DFT results

Within r²SCAN+rVV10, anatase TiO2 co-doped with 1 Ga on Ti and 1 Cl on O sites per 8 formula units (relaxed to zero stress, lowest-energy configuration sampled, SG P1) (remark: not checked against measurements) is found to have a mean gallium–ligand distance of 1.913 Å, an effective number of neighbours coordinating gallium of 4.2, a mean titanium–ligand distance of 1.908 Å and an effective number of neighbours coordinating titanium of 5.